First-principles data

Compound  Case  Functional  Remark  Result
a Si dangling bond (backed by one Ge, one O and one Si) near the interface of SiO2 on Si0.5Ge0.5(001) strained to Si  0.7 Å into the Si0.5Ge0.5 from interface 2, total charge 0, reaction: Si-H + HF → Si-F + H2  HSE  one path at one site in one model; not checked against measurements  E_TS − E_IS 1.32 eV
model 3 of the hollow-site C adatom (Si3≡C•) near the polar-face SiO2/4H-SiC interface  0.5 Å into the amorphous SiO2 from interface 1, the Si face, (0001), of 4H-SiC against SiO2, total charge 0, reaction: C-H → H in one of that atom's back bonds  r²SCAN  one path at one site in one model; the same calculation in HSE06 missed its lab check  E_TS − E_IS 3.91 eV; backward barrier 0.19 eV; reaction energy 3.73 eV
normally bonded Ge-Ge pair close to the interface in GeO2-on-Ge(001) model 2  0.0 Å into the Ge from interface 1, total charge 0, reaction: Ge-Ge + H2 → Ge-H + H-Ge  RPBE  one path at one site in one model; not checked against measurements  E_TS − E_IS 1.98 eV; backward barrier 1.43 eV; reaction energy 0.55 eV
SiO2 on pseudomorphic Si0.75Ge0.25(110) with the in-plane lattice constant of Si  Si dangling bond (backed by three Si, a centre of the Pb family) near the interface, 0.9 Å into the Si0.75Ge0.25 from interface 1, total charge 0, reaction: Si-H → bare Si + H in a nearby bond  HISS  one path at one site in one model; the same calculation in HSE06 missed its lab check  E_TS − E_IS 2.95 eV; backward barrier 0.94 eV; reaction energy 2.01 eV
a Si dangling bond (backed by three Si) near the interface of HfO2 on Si(001)  0.7 Å into the Si from interface 2, the lower (001) face of Si against HfO2, total charge 0, reaction: Si-Cl + H2O → Si-OH + HCl  r²SCAN  one path at one site in one model; an end point may not be fully relaxed; the climb out of an intermediate well exceeds this barrier; more than one step, with one saddle converged; not checked against measurements  E_TS − E_IS 0.90 eV